Computed values

* GeAsP in P1: r2SCAN+rVV10 electrons per atom (filled shells, As 4p) 3.2, band centre from the valence band top (filled shells, As 4p) -3.85 eV, electrons per atom (filled shells, P 3p) 3.4, band centre from the valence band top (filled shells, P 3p) -4.39 eV
* Pt$_{12}$Sn$_3$Bi in P4/mmm: DFT (r2SCAN) electrons per atom (filled shells, Pt 5d) 9.1, band centre from the Fermi level (filled shells, Pt 5d) -3.56 eV, electrons per atom (filled shells, Sn 5s) 1.4, band centre from the Fermi level (filled shells, Sn 5s) -8.55 eV, electrons per atom (filled shells, Sn 5p) 2.5, band centre from the Fermi level (filled shells, Sn 5p) -5.65 eV
* Tl$_3$Re$_2$OCl$_{10}$ in I4/mmm: r2SCAN+rVV10 electrons per atom (filled shells, O 2p) 4.6, band centre from the valence band top (filled shells, O 2p) -5.94 eV, electrons per atom (filled shells, Cl 3p) 5.3, band centre from the valence band top (filled shells, Cl 3p) -3.17 eV
* KNa(OH)2 in I4/mcm: DFT (r2SCAN) electrons per atom (filled shells, K 3p) 6.0, band centre from the valence band top (filled shells, K 3p) -11.87 eV, electrons per atom (filled shells, O 2p) 5.2, band centre from the valence band top (filled shells, O 2p) -1.40 eV, electrons per atom (filled shells, H 1s) 0.3, band centre from the valence band top (filled shells, H 1s) -4.36 eV
* La$_2$Pd$_4$Ge$_3$Sb in P$\bar{4}$m2: DFT (r2SCAN) electrons per atom (filled shells, La 5d) 2.1, band centre from the Fermi level (filled shells, La 5d) -2.47 eV, electrons per atom (filled shells, La 4f) 0.2, band centre from the Fermi level (filled shells, La 4f) -1.95 eV, electrons per atom (filled shells, Pd 4d) 9.2, band centre from the Fermi level (filled shells, Pd 4d) -3.55 eV
* Y2V4Zn3N3 in C2/c: DFT (r2SCAN) electrons per atom (filled shells, Y 4d) 2.2, band centre from the Fermi level (filled shells, Y 4d) -2.71 eV, electrons per atom (filled shells, V 3d) 3.8, band centre from the Fermi level (filled shells, V 3d) -2.18 eV, electrons per atom (filled shells, Zn 3d) 9.9, band centre from the Fermi level (filled shells, Zn 3d) -7.15 eV
* BaNiIn$_4$ in Cmcm: DFT (r2SCAN) electrons per atom (filled shells, Ba 5p) 5.9, band centre from the Fermi level (filled shells, Ba 5p) -13.47 eV, electrons per atom (filled shells, Ni 3d) 8.9, band centre from the Fermi level (filled shells, Ni 3d) -1.62 eV, electrons per atom (filled shells, In 5s) 1.3, band centre from the Fermi level (filled shells, In 5s) -5.21 eV
* Sc$_2$Fe$_3$Ge in P6$_3$/mmc: DFT (r2SCAN) electrons per atom (filled shells, Sc 3d) 1.9, band centre from the Fermi level (filled shells, Sc 3d) -1.80 eV, electrons per atom (filled shells, Fe 3d) 6.8, band centre from the Fermi level (filled shells, Fe 3d) -2.32 eV, electrons per atom (filled shells, Ge 4s) 1.4, band centre from the Fermi level (filled shells, Ge 4s) -9.40 eV